Calculated properties

Within r²SCAN+rVV10, the reaction O-H* + Ta(NMe2)5 → O-Ta(NMe2)4* + HNMe2 (first ligand exchange) on hydroxylated monoclinic HfO2(-111) with 2.3 terminal and 2.3 bridging OH/nm² (surface cell area 1.31 nm²) is found to have a Bader charge of the reacting Ta atom at the transition state of 2.75 e and a Bader charge of the reacting N atom at the transition state of -1.20 e.
The reaction C5H13O3Si* + H2O → C5H14O3Si + OH* at a full inhibitor layer of trimethoxy(propyl)silane (bound by Si(nPr)(OMe)3 + H* → SiC5H13O2* + CH4O; 1.6 per nm²) on OH-terminated amorphous Ta2O5 (4.7 OH nm⁻²) (1.27 nm² surface unit cell) was studied in r²SCAN+rVV10 (remark: one patch of a glass that a learned potential made; the slab has a lower form), where its Bader charge of the reacting Ta atom at the transition state equals 3.06 e and its Bader charge of the reacting H atom at the transition state equals 0.64 e.